First-principles data

HSEsol predicts that Br substituting for Cl in a sheet of Y2GeCl2 (1 in 14) has a computed largest energy gap near the Fermi level of 0.492 eV and a computed ε(lowest unoccupied) − ε(highest occupied) of 0.492 eV.
r2SCANh gives SnPt2SSe5 in No. 156 a computed largest energy gap near the Fermi level of 0.663 eV and a computed ε(lowest unoccupied) − ε(highest occupied) of 0.663 eV.
HSE06 gives a neutral vacant oxygen site (Va_O) (site 6 of 6) in SrBiNO5 in No. 1 (32-atom host supercell) a computed largest energy gap near the Fermi level of 3.502 eV and a computed ε(lowest unoccupied) − ε(highest occupied) of 3.502 eV.
HSE06 gives a neutral Se vacancy in ScInSe2 in R-3m (28-atom cell) a computed largest energy gap near the Fermi level of 0.756 eV and a computed ε(lowest unoccupied) − ε(highest occupied) of 0.756 eV.